DFT results

At the HSE06 ΔSCF on r2SCAN+rVV10 geometries level, a Cl atom (in Cl3Hf; bonded to Hf; one of 3 alike) of the adsorbed product of the step O-H* + HfCl4 → O-HfCl3* + HCl on hydroxylated α-quartz SiO₂(0001) (9.7 geminal OH/nm²) (coverage 0.70 per nm²) (remark: not checked against measurements; the product may have lower forms) shows a core-level Cl 2p3/2 binding-energy shift (relative to Cl bonded to Hf in gaseous HfCl4) of -1.31 eV.